Simulation summary

Compound  Space group  System  lab value  Theory  Remark  Result
Pb2Zn2SeTe3  P-4m2  on the lattice of Cd2Zn2SeTe3  -  r2SCAN  -  energy at which optical absorption first reaches 10 per micrometre 1.482 eV; optical reflectivity at a wavelength of 589 nm 34.25 %; n(589 nm) 3.608; absorption index k at 589 nm 0.846; n(193 nm) 1.440; absorption index k at 193 nm 2.065
ZnAuI3  C2/m, no. 12  cell parameters taken from InZnI3  -  evGW0@r2SCAN  doubtful: a control may not isolate what it is meant to, or may not be quite as described  energy at which optical absorption first reaches 10 per micrometre 4.271 eV; optical reflectivity at a wavelength of 589 nm 12.38 %; n(589 nm) 2.085; absorption index k at 589 nm 0.000; n(193 nm) 2.634; absorption index k at 193 nm 1.097
CdBa2Se2F2  P-4m2, no. 115  +1.2% shear, axes [100] and [001]  -  r2SCAN  -  energy at which optical absorption first reaches 10 per micrometre 3.494 eV; optical reflectivity at a wavelength of 589 nm 16.23 %; n(589 nm) 2.349; absorption index k at 589 nm 0.000; n(193 nm) 1.717; absorption index k at 193 nm 1.284
CoRb3H6  Fm-3m, no. 225  -1.2% equibiaxial strain in (111)  -  HSE06  -  energy at which optical absorption first reaches 10 per micrometre 5.280 eV; optical reflectivity at a wavelength of 589 nm 8.330 %; n(589 nm) 1.811; absorption index k at 589 nm 0.000; n(193 nm) 1.935; absorption index k at 193 nm 1.163
ZnSiP2  Pna21  -1.5% uniaxial strain along [100]  unstrained ZnSiP2 (I-42d): refractive index = 3.31 (at 600 nm, in the basal plane, 300 K)  HSE06  -  energy at which optical absorption first reaches 10 per micrometre 3.498 eV; optical reflectivity at a wavelength of 589 nm 26.46 %; n(589 nm) 3.119; absorption index k at 589 nm 0.000; n(193 nm) 2.217; absorption index k at 193 nm 2.683
SrCa2MoN4  Pmn21  -  -  r2SCAN  -  energy at which optical absorption first reaches 10 per micrometre 3.384 eV; optical reflectivity at a wavelength of 589 nm 19.05 %; n(589 nm) 2.549; absorption index k at 589 nm 0.000; n(193 nm) 2.294; absorption index k at 193 nm 1.713
BiSr2SbO6  R-3, no. 148  -  -  PBEsol  -  energy at which optical absorption first reaches 10 per micrometre 2.864 eV; optical reflectivity at a wavelength of 589 nm 18.52 %; n(589 nm) 2.511; absorption index k at 589 nm 0.000; n(193 nm) 1.936; absorption index k at 193 nm 1.081
Cd4Hf3SnO12  P-1  -1.5% uniaxial strain along [001]  -  PBEsol  -  energy at which optical absorption first reaches 10 per micrometre 3.681 eV; optical reflectivity at a wavelength of 589 nm 16.78 %; n(589 nm) 2.388; absorption index k at 589 nm 0.001; n(193 nm) 2.380; absorption index k at 193 nm 1.411
Al4CaBaO8  Pm, no. 6  -0.75% equibiaxial strain in (100)  -  HSE06  -  energy at which optical absorption first reaches 10 per micrometre 7.001 eV; optical reflectivity at a wavelength of 589 nm 7.283 %; n(589 nm) 1.739; absorption index k at 589 nm 0.000; n(193 nm) 2.009; absorption index k at 193 nm 0.035
AuCl3  P21/c, no. 14  +1.5% equibiaxial strain in (001)  -  evGW0@r2SCAN  -  energy at which optical absorption first reaches 10 per micrometre 3.927 eV; optical reflectivity at a wavelength of 589 nm 12.50 %; n(589 nm) 2.094; absorption index k at 589 nm 0.000; n(193 nm) 2.326; absorption index k at 193 nm 1.500
Au3Rb2CsSb2  R-3m, no. 166  -  -  OFR2  -  energy at which optical absorption first reaches 10 per micrometre 1.883 eV; optical reflectivity at a wavelength of 589 nm 40.99 %; n(589 nm) 4.095; absorption index k at 589 nm 1.341; n(193 nm) 1.151; absorption index k at 193 nm 1.306
body-centered cubic Ag3PO4  -  uniaxial strain ∥ [001]: +1.6%  unstrained Ag3PO4 (cubic H2_1, P-43n): refractive index = 1.975 (at 589 nm)  PBEsol  -  energy at which optical absorption first reaches 10 per micrometre 3.575 eV; optical reflectivity at a wavelength of 589 nm 15.45 %; n(589 nm) 2.276; absorption index k at 589 nm 0.187; n(193 nm) 1.810; absorption index k at 193 nm 0.974
Sr2OTe  P4/nmm, no. 129  at 4 GPa  -  PBEsol  -  energy at which optical absorption first reaches 10 per micrometre 2.953 eV; optical reflectivity at a wavelength of 589 nm 21.66 %; n(589 nm) 2.740; absorption index k at 589 nm 0.057; n(193 nm) 1.778; absorption index k at 193 nm 1.790
Sn2Pb2STe3  P4mm, no. 99  -  -  LAK  -  energy at which optical absorption first reaches 10 per micrometre 1.295 eV; optical reflectivity at a wavelength of 589 nm 50.52 %; n(589 nm) 4.785; n(193 nm) 0.938; absorption index k at 193 nm 1.454
ZnSr2F6  I4/mmm, no. 139  -  -  DD-r2SCANH  -  energy at which optical absorption first reaches 10 per micrometre 11.22 eV; optical reflectivity at a wavelength of 589 nm 2.973 %; n(589 nm) 1.417; absorption index k at 589 nm 0.000; n(193 nm) 1.461; absorption index k at 193 nm 0.000
NbAlSc2O7  C2/m, no. 12  ordering with C2/m symmetry, 100% of pairs unlike  -  PBEsol  -  energy at which optical absorption first reaches 10 per micrometre 4.319 eV; optical reflectivity at a wavelength of 589 nm 13.39 %; n(589 nm) 2.154; absorption index k at 589 nm 0.000; n(193 nm) 2.196; absorption index k at 193 nm 1.028